First-principles data

dimagnesium silicate (space group Fd-3m, cubic), Sn substituting for Mg, site fraction 1/16 by HISS => calculated maximum gap around the Fermi energy 3.621 eV, calculated highest occupied to lowest unoccupied eigenvalue gap 3.446 eV; vs experiment: undoped Mg2SiO4 (forsterite, olivine, Pnma): band gap 8.8 eV (approximate)
ScZrSi (space group P-62m), neutral Zr-on-Si antisite (next to 6 Sc and 3 Zr), 27-atom cell by DFT-r2SCAN => N(E) within ~0.4 eV of E$_{F}$ 0.882 states/eV per atom